MgScRhPt (P4̄2m, No. 111) by HSE12s => D(E) averaged from about 0.4 eV below to about 0.4 eV above E_F 0.285 states/eV per atom
ordered YAuSi₀.₂₅Ge₀.₇₅ (Cm, No. 8), (010) biaxial strain, ε = +2.4% by r2SCAN => D(E) averaged from about 0.4 eV below to about 0.4 eV above E_F 0.364 states/eV per atom, strain energy E_s 10.57 meV per atom, mean in-plane stress σ_∥ (positive = tensile) 3.265 GPa
Cu₂CrSiSe₄ (Pmn2₁, No. 31), (100) biaxial strain, ε = +3.6% by r2SCAN => D(E) averaged from about 0.4 eV below to about 0.4 eV above E_F 0.356 states/eV per atom, spin polarization around the Fermi energy 93.67 %, maximum spin magnetic moment on a single atom 3.880 Bohr magnetons, strain energy E_s 14.61 meV per atom, mean in-plane stress σ_∥ (positive = tensile) 2.955 GPa
ZrNbCu2Sn4 (Cm), at 16 GPa by vdW-DF-C09 => D(E) averaged from about 0.4 eV below to about 0.4 eV above E_F 0.300 states/eV per atom
Al6N4PAs (P3m1), on the lattice of Ga6N4PAs by optB88-vdW => D(E) averaged from about 0.4 eV below to about 0.4 eV above E_F 0.076 states/eV per atom
C4H2N2Se4 (P21/c), at 4.5 GPa by LDA => D(E) averaged from about 0.4 eV below to about 0.4 eV above E_F 0.252 states/eV per atom
Si6CSn4Ge (P1), -1.5% biaxial strain in the (010) plane, other dimensions held by LDA => D(E) averaged from about 0.4 eV below to about 0.4 eV above E_F 0.083 states/eV per atom, strain energy E_s 6.243 meV per atom, mean in-plane stress σ_∥ (positive = tensile) -3.203 GPa
Y₇Ir₂Te₂ (Imm2, No. 44), +1.5% (010) biaxial strain, out-of-plane dimension fixed by r2SCAN => D(E) averaged from about 0.4 eV below to about 0.4 eV above E_F 0.753 states/eV per atom, strain energy E_s 5.684 meV per atom, mean in-plane stress σ_∥ (positive = tensile) 2.226 GPa